CoAs (space group P63/mmc)
functional: DFT (LDA)
density of states within about 0.2 eV of the Fermi level: 0.596 states/eV per atom
mean Fermi velocity: 5.175 10⁵ m/s

CaF2-type Ga<sub>2</sub>Au, lattice parameters set to PtGa<sub>2</sub> values
functional: WC
density of states within about 0.2 eV of the Fermi level: 0.278 states/eV per atom
mean Fermi velocity: 11.73 10⁵ m/s
elastic constant C11: 134.8 GPa
elastic constant C12: 118.5 GPa